Simulation summary

When a sheet of SnSe2 (-1.2% biaxial strain in its plane) is calculated with DFT-PBE (remark: without LO-TO splitting), the highest zone-center phonon frequency is 256 cm⁻¹.